{"compound": "CsVO2", "space_group": "I-42d", "system": "start: HSE06", "method": "DFT (HSE06)", "HSE06 band gap before the G0W0 quasiparticle correction [eV]": 2.69}
{"compound": "ZnMnO2", "space_group": "I-42d", "system": "start: HSE06", "method": "DFT (HSE06)", "HSE06 band gap before the G0W0 quasiparticle correction [eV]": 2.13}
{"compound": "NaFeF3", "space_group": "Cmcm, No. 63", "method": "DFT (HSE06)", "HSE06 band gap before the G0W0 quasiparticle correction [eV]": 3.77}
{"compound": "MnFeF6", "space_group": "P-1, No. 2", "system": "start: HSE06", "method": "DFT (HSE06)", "HSE06 band gap before the G0W0 quasiparticle correction [eV]": 2.76}
{"compound": "Mn2TiRuO6", "space_group": "P1, No. 1", "system": "start: HSE06", "method": "DFT (HSE06)", "HSE06 band gap before the G0W0 quasiparticle correction [eV]": 1.45}
{"compound": "CuCr3O6", "space_group": "R3, No. 146", "system": "start: HSE06", "method": "DFT (HSE06)", "HSE06 band gap before the G0W0 quasiparticle correction [eV]": 1.54}
{"compound": "Mg2VO3", "space_group": "C2/m, No. 12", "system": "start: HSE06", "method": "DFT (HSE06)", "HSE06 band gap before the G0W0 quasiparticle correction [eV]": 3.37}
{"compound": "CdNiF4", "space_group": "P2/c", "system": "start: HSE06", "method": "DFT (HSE06)", "HSE06 band gap before the G0W0 quasiparticle correction [eV]": 4.85}
{"compound": "CdCrF4", "space_group": "I4/mcm, No. 140", "system": "start: HSE06", "method": "DFT (HSE06)", "HSE06 band gap before the G0W0 quasiparticle correction [eV]": 2.55}
{"compound": "spinel CoFe2O4", "system": "start: HSE06", "method": "DFT (HSE06)", "HSE06 band gap before the G0W0 quasiparticle correction [eV]": 1.67}
{"compound": "Li2MnHfF8", "space_group": "I-4, No. 82", "method": "DFT (HSE06)", "HSE06 band gap before the G0W0 quasiparticle correction [eV]": 6.99}
{"compound": "AgCoF3", "space_group": "P2_1/m, No. 11", "system": "start: HSE06", "method": "DFT (HSE06)", "HSE06 band gap before the G0W0 quasiparticle correction [eV]": 2.97}
{"compound": "Zn2FeO3", "space_group": "Cmc2_1, No. 36", "system": "start: HSE06", "method": "DFT (HSE06)", "HSE06 band gap before the G0W0 quasiparticle correction [eV]": 0.86}